Calculated properties

Compound; Space group; Case; Functional; Remark; Result
lone tungsten atom on ruthenium (0001) carrying 25% of a monolayer of sulfur; -; -; r2SCAN+rVV10; the added element's arrangement is assumed; "minimum adatom–Ru distance at the TS of the lowest-barrier hop 2.24 angstrom; saddle-point height over the outermost atom of the clean surface, lowest-energy hopping path 0.14 angstrom; q_Bader at the saddle point of the easiest hop 0.71 e; unsigned Hirshfeld spin moment of the adatom in the transition state for the easiest hop 0.00 μ_B"
bare Mo(110) surface; -; "reaction SiH2Cl* → SiH2* + Cl* (further dissociation; following SiH2Cl2 → SiH2Cl* + Cl*; the grafted Si is bonded to three Mo of the surface), 1.12 nm² cell"; RPBE//r2SCAN+rVV10; not checked against measurements; "barrier height 0.33 eV; Ea,rev 0.50 eV"
amorphous Si3N4 with 4.3×10¹⁴ cm⁻² NH2 and 4.3×10¹⁴ cm⁻² NH; -; "tricarbonyl(trimethylenemethane)ruthenium adsorbed on a full inhibitor layer of benzoic acid (bound by PhCOOH + NH2* → C7H5O2* + NH3; 4.3 per nm²), less one molecule per cell,, 1.16 nm² cell"; r2SCAN+rVV10; "not checked against measurements; one patch of a glass that a learned potential made; the slab has a lower form"; ΔE_ads for the molecularly adsorbed state (negative = stable) -0.58 eV
free pair of neutral neon and sulfur atoms; -; lowest electronic state found, relative to the separate atoms; scalar-relativistic ωB97M-V; not checked against measurements; "two-body interaction energy at 0.1 Å separation 11833.6 eV; two-body interaction energy at 0.125 Å separation 8309.7 eV; two-body interaction energy at 0.15 Å separation 6135.3 eV; two-body interaction energy at 0.2 Å separation 3633.1 eV; two-body interaction energy at 0.25 Å separation 2290.2 eV; two-body interaction energy at 0.3 Å separation 1518.4 eV"
zinc-blende GaP; -; Co substitutional on Ga, charge -1, 3 unpaired electrons, no free-carrier scattering, 1e20 defects/cm³, 300 K, relaxation-time approximation; r2SCAN + T-matrix and Boltzmann transport; "this method missed its lab check on dopants that give free carriers; the defect's scattering is probably a little low; leaves out scattering by the defect's spin or reorientation; the change in the bonds probably reaches beyond the atoms calculated"; "frequency up to which the spectral thermal conductivity integrates to 50% of κ_lat 2.0 THz; phonon MFP at 50% thermal conductivity accumulation 750 nm"
the reaction SiCl2OH* → SiClOH* + Cl* on Si-terminated Mo3Si(110); -; -; harmonic transition-state theory on r2SCAN+rVV10//rev-vdW-DF2; the same calculation in rev-vdW-DF2 missed its lab check on barriers; "log10 kf(200 °C) in s⁻¹ 9.4; log10 kf(300 °C) in s⁻¹ 9.9; log10 kf(400 °C) in s⁻¹ 10.3; base-10 logarithm of the per-site reverse rate constant in s⁻¹ at 300 °C and unit coverages 11.3"
C49 ZrSi2; -; r2SCAN structure, axes c < a < b; DFT (PBEsol); -; average Fermi velocity 6.40 ×10⁵ m/s
adlayer of atomic N on Ru/Si-terminated CsCl-type RuSi(110); -; 0.97 nm² cell; r2SCAN+rVV10//rev-vdW-DF2; not checked against measurements; ΔEf per adsorbate at 1.0 nm^-2 vs. N2(g), mean -0.17 eV
delafossite CoPdO2; R-3m; r2SCAN structure; LAK; -; "a-axis ρ₀λ figure of merit in the constant-mean-free-path approximation 15.7 ×10⁻¹⁶ Ω m²; ρ₀λ product along c (constant mean free path approximation) 3190 ×10⁻¹⁶ Ω m²; ratio λ/⟨σ⟩ of mean free path to direction-averaged conductivity (constant λ) 23.5 ×10⁻¹⁶ Ω m²"
Ta(NH2)Cl4* isomerization to Ta(HCl)(NH)Cl3* on ε-TaN(10-11) (N termination); -; -; harmonic transition-state theory on RPBE//rev-vdW-DF2; "a bond is so stretched that an adsorbate may be little more than its pieces; the barrier may be far too high, as the path may not begin at the reactant's lowest pose"; "log10 kf(200 °C) in s⁻¹ 0.6; log10 kf(300 °C) in s⁻¹ 2.9; log10 kf(400 °C) in s⁻¹ 4.5"
TiSi2; Cmcm; Cl in an interstitial position; RPBE + defect scattering theory; "not checked against measurements; a host atom left its site as it relaxed"; average residual resistivity per at.% over crystal directions, dilute limit 73.1 μΩ cm per at.%
gas-phase reaction VFCl3 → VCl3 + F; -; -; CCSD(T)//PBE0-D3(BJ); the program warned about an electronic state; enthalpy of bond dissociation at 298 K 455.4 kJ/mol
HfZrO4; Pc; O vacancy defect, polar orthorhombic phase, Hf and Zr in alternate (001) planes, charge +1, spin 1/2, on the O site with 1 Hf and 2 Zr at a mean 2.11 Å, about C1 symmetry, nucleus: Zr with 6 O at 2.01 to 2.25 Å, 3.94 Å from the atom with the most spin; HSE06 hybrid DFT; "the isotropic part is numerically unsure by about 3 MHz; the isotropic part lacks core polarization"; isotropic component of the ⁹¹Zr hyperfine tensor -28.2 MHz
gaseous SCl3; -; name: sulfur trichloride; B2GP-PLYP-D3(BJ)//ωB97X-D3(BJ); -; "adiabatic ionisation potential (AIP) 7.97 eV; adiabatic electron affinity 3.90 eV"
the gas-phase dissociative ionization e⁻ + BMe2(CH2tBu) → BMe2 + CH2tBu⁺ (rearranged) + 2 e⁻; -; -; PBE0-D3(BJ)//ωB97X-D3(BJ); not checked against measurements; thermochemical threshold at 0 K 10.50 eV
a-InGaZnO (In:Ga:Zn = 2:2:1); -; "O atom (bonded to 3 In and 1 Ga; 3.73 Å from the defect) at interstitial H (charge -1; as a hydroxyl; nearest metals In at 2.6 Å, In at 2.6 Å, In at 2.7 Å, Ga at 2.8 Å and In at 2.8 Å)"; r2SCAN meta-GGA; "such values missed their lab check; a learned potential made the glass; it may ionize in a larger cell; metals trap two of the electrons, and in HSE06 such forms are almost never as stable as charge +1"; "¹⁷O quadrupole coupling C_Q (eQV_zz/h) -3.02 MHz; asymmetry ηQ of the quadrupole coupling tensor 0.51"
HfO2/SiO2 (IL)/Si(110); -; "O atom (bonded to 2 Si at 1.61 to 1.67 Å with an angle of 141°; 3.3 Å from the defect's centre; 0.6 Å into the amorphous SiO2 from the Si/SiO2 interface at the channel's lower face) at a Si dangling bond (backed by three Si, a centre of the Pb family) (charge -1; 0.6 Å into the Si from the Si/SiO2 interface at the channel's lower face) in a stack"; PBEsol ΔSCF on HSE06 geometries; "atoms' shifts narrowly missed their lab check; one small model of the interface"; "ΔBE (O 1s, same atom, with defect minus without) -0.39 eV; O 1s core-level shift in the initial-state approximation, with respect to the same atom in the absence of the defect -0.38 eV; ΔEB^final(O 1s), screening term only, vs. the same atom without the defect -0.01 eV"
hcp-Ru(0001)/rocksalt-TaN(001) (4 atomic layers)/hcp-Ru(0001) junction; -; listed from the bottom up, matched at 15:10:15 surface cells, strained by up to 1.8%, each crystal's close-packed rows turned from the last one's by 4° then 4°; PBEsol + Landauer transport; "the same calculation in r2SCAN missed its lab check on sharp joins of pure metals; an idealized interface"; "AR 5.00 fΩ m²; average electron reflection coefficient 89.3 %; Landauer conductance divided by cross-sectional area 0.1788 ×10¹⁵ S/m²"
gas-phase dissociation Mo(NtBu)(NMe2)2 → Mo(NtBu)(NMe2) + NMe2; -; -; B2GP-PLYP-D3(BJ)//ωB97X-D3(BJ); "not checked against measurements; a ground state's spin is unsure"; BDE at 0 K 3.44 eV
amorphous Si2N2O with 1.7 × 10¹⁴ NH2/cm², 3.4 × 10¹⁴ OH/cm² and 3.4 × 10¹⁴ NH/cm²; -; etch step (*NH)2(*O)SiF + HF(g) + NH3(g) → (*NH)(*O)SiF2 + *NH2 + NH3(g) (HF breaking the Si-N back bond, with NH3 as the proton's relay), at the Si that starts bonded to F at 1.59, O at 1.64, N at 1.69 and N at 1.71 Å, whose 1.71 Å bond breaks, 1.18 nm² cell; transition-state theory on RPBE//r2SCAN+rVV10; "r2SCAN+rVV10 missed its lab check on barriers; its edge-sharing tetrahedra may be unusually reactive; one patch of a glass that a learned potential made; one site of one small amorphous model; the surface is metastable, as it has a lower form"; "log10 of the rate constant in s⁻¹ for reaction from the adsorbed state at 25 °C 0.3; log10 of the rate constant in s⁻¹ for reaction from the adsorbed state at 250 °C 5.0; log10 of the rate constant in s⁻¹ for reaction from the adsorbed state at 600 °C 7.5"
an isolated pair of neutral Br and Zr atoms; -; lowest electronic state found, spin-unrestricted; scalar-relativistic r2SCAN; -; "number of excess majority-spin electrons at a distance of 0.3 Å 1; number of excess majority-spin electrons at a distance of 0.35 Å 1; number of excess majority-spin electrons at a distance of 0.4 Å 1; number of excess majority-spin electrons at a distance of 0.45 Å 3; number of excess majority-spin electrons at a distance of 0.5 Å 1; number of excess majority-spin electrons at a distance of 0.6 Å 1"
single H trapped at an O vacancy in amorphous In–Zn–O with an In:Zn cation ratio of 5:1; -; -; HISS; "a learned potential made the glass; not checked against measurements; only 10 of 21 sites gave a value; in r2SCAN it would probably ionise first at most sites"; standard deviation of the easiest single hop's barrier height over sites, for H hopping from metal to metal in charge state +1 0.63 eV
aqueous cleavage of the Sn-O bond of Sn(CH3)(OH)2-OSn(OH)2CH3 (a cluster model of a tin-oxo resist) by water; -; 3 further explicit waters, in pure water, hydrolysis; B3LYP-D4/C-PCM; "this method missed its lab check; the metal has fewer neighbors than in many solids, so may react far more easily than its film; the metal may hold too few waters; ωB97M-V's barriers on metals are below measured ones; forms with a further bridge, which can be much lower, were left out"; ΔG at 25 °C from the lower to the upper of the two points defining the ωB97M-V barrier 14.3 kJ/mol
sp²-bonded a-BN; -; reaction B-N + H2 → B-H + H-N of one molecule with one B-N bond, at one 1.48 Å bond picked for a low transition state, with the attacked B bonded to 3 N, and the leaving N to 3 B at angles of 102° and 143° to the bond, before the molecule comes; r2SCAN+rVV10; the glass is a bond-switching model; "QTAIM charge of the attacked B center 2.28 e; QTAIM charge of the leaving N atom -2.26 e"